First-principles data

Formula  Case  Method  Remark  ¹¹⁵In isotropic hyperfine coupling constant [MHz]  Smallest-magnitude principal value of the ¹¹⁵In hyperfine tensor [MHz]  ¹¹⁵In hyperfine coupling tensor principal component (intermediate in magnitude) [MHz]  Strongest principal hyperfine coupling to the indium-115 nucleus [MHz]
amorphous InGaZnO4 of low density (4.75 g/cm³)  In atom (neighbours O at 2.04 and 2.05 Å; nearest metal Zn at 3.19 Å; 2.96 Å from the defect) with the most spin in its sphere at an O vacancy holding one H (charge 0; as H on metal; the missing O was bonded to 2 In and 1 Ga; nearest metals Ga at 1.8 Å, In at 2.0 Å, In at 3.0 Å, Zn at 3.1 Å and In at 3.8 Å)  LAK on r2SCAN geometries  not checked against measurements; a learned potential made the glass; the isotropic part lacks core polarization; this form is never the stable one in HSE06  6741  6622  6649  6952